We ran PBEsol on SrPdGa$_2$Si (C2, no. 5) and found that its near-Fermi-level density of states (DOS, window half-width ≈ 0.4 eV) is 0.338 states/eV per atom, its VRH shear modulus G is 37.86 GPa, its E$_{VRH}$ is 98.46 GPa, its Poisson's ratio ν$_H$ in the Hill approximation is 0.300, its longitudinal wave speed c$_L$ in a polycrystal is 4.571 km s⁻¹ and its aggregate shear-wave velocity V$_S$ is 2.442 km s⁻¹.